Computed values

Q: What does PET-OMat-S (machine-learned potential) give for CoNb2Si2 (C2/m)?
A: The formation enthalpy is -0.67 eV per atom.

Q: What does PET-OMat-S (machine-learned potential) give for ordered Cd0.25Zn0.75Se0.5Te0.5 (R3m)?
A: The stiffness matrix element C44 is 17.28 GPa, the polycrystalline Poisson's ratio ν (Hill average) is 0.302, the longitudinal wave velocity of the polycrystalline aggregate is 3.660 km s⁻¹, the shear sound speed (polycrystalline) is 1.948 km s⁻¹ and the θ_D^el is 213.1 K.

Task: estimate the TPSS result for a Ru-for-Sc substitution in C3Sc4 (I-43d) (1 out of 16) (remark: doubtful: it includes the strain energy of another functional's geometry).
Answer: energy of substitution 2.52 eV

Task: estimate the r²SCAN+rVV10 result for an Ir-for-Fe substitution (8-fold site) in Fe5Si3 (P63/mcm) (1 out of 20) (remark: doubtful: it includes the strain energy of another functional's geometry).
Answer: energy of substitution 0.07 eV

Task: estimate the EAM (force field) result for Ag7Pt3(110) (Pmm2) (6.9 Å thick layer).
Answer: specific surface energy 1.27 J/m^2

Q: What does DFT (r2SCAN) give for a neutral Pt vacancy in CaPt4Ag (F-43m) (24-atom cell, from the pure elements)?
A: The energy of formation is 1.90 eV.

Q: What does HISS give for a free-standing 2D crystal of rhodium tribromide (C2/m) (4-layer stack)?
A: The calculated direct band gap is 3.397 eV.

Task: estimate the hybrid DFT (HSE06) result for a Pd-for-Bi substitution (site 2 of 2) in Bi2O4Sr (C2/m) (dopant: Pd, 12.5%).
Answer: calculated E_LUMO − E_HOMO 1.732 eV, M_tot per cell 1 μB and maximum spin magnetic moment on a single atom 0.396 μB

Task: estimate the AM05 result for C substituting for B in AlBAs2 (P-4m2) (1 in 8).
Answer: calculated E_LUMO − E_HOMO 0.000 eV

Task: estimate the DFT-PBEsol result for Hf2IrNZr (Cmcm).
Answer: formation enthalpy -1.23 eV per atom

Task: estimate the optB88-vdW result for TiV5(100) (Cmmm) (8.6 Å thick layer).
Answer: work function φ 4.35 eV

Task: estimate the DFT (LDA) result for a neutral Mg vacancy (next to 10 Mg and 2 Y) in Mg5Y (R32) (24-atom host supercell, Mg-rich regime) (remark: doubtful: it includes the strain energy of another functional's geometry).
Answer: energy of formation 1.04 eV

Task: estimate the DFT (r2SCAN) result for a Cu-for-Fe substitution in FeS4Yb2 (I41/amd) (1 out of 4) (remark: doubtful: it includes the strain energy of another functional's geometry).
Answer: energy of substitution -1.00 eV

Q: What does DFT (r2SCAN) give for Sc4Ni3In (C2/m)?
A: The electronic DOS in a window of about ±0.4 eV centered on the Fermi energy is 0.653 states/eV per atom.

Q: What does hybrid DFT (HSE06) give for a Cl-for-Se substitution in Ga2SSeTe (Cm) (1 out of 6)?
A: The calculated E_LUMO − E_HOMO is 0.000 eV.

Task: estimate the hybrid DFT (HSE06) result for a Mo-for-Ta substitution in KLaNaO5Ta (P4/nmm) (1 out of 4).
Answer: calculated largest energy gap near the Fermi level 2.462 eV, calculated E_LUMO − E_HOMO 2.456 eV and M_tot per cell 1 μB